Q: What does PBEsol on r2SCAN+rVV10 geometries give for an isolated slab with 8 metal-atom layers built from bulk P42/nmc ZrO2 in the (112) orientation (indexed on a 3.6 × 3.6 × 5.2 Å cell, with 3 NH3 taken up on each face per 37 Å² cell) (remark: not checked against measurements; it may have no barrier to the lower form; some molecules are loosely bound and turn easily; sensitive to the arrangement of H; only metastable)?
A: The abs(E_vac(top face) − E_vac(bottom face)) is 0.00 eV.